DFT results

| formula | system | functional | remark | Fermi level position above the ZnO VBM where the stable charge state changes between +1 and 0 [eV] | depth of the (+1/0) level below the ZnO conduction band minimum [eV] | +1/0 CTL referenced to the VBM of amorphous Al2O3 [eV] | separation between the amorphous Al2O3 conduction-band edge and the +1/0 trap level, E_C − E_t [eV] |
|---|---|---|---|---|---|---|---|
| an O vacancy near the interface of amorphous Al2O3 on ZnO(11-20) | 0.8 Å into the amorphous Al2O3 from interface 2, at a site bonded to 2 Al + 1 Zn | DFT-HSE06 | one site in one model; a metastable level; not converged with the cell's size; this method missed its lab check | 2.28 | 0.24 | 2.84 | 2.60 |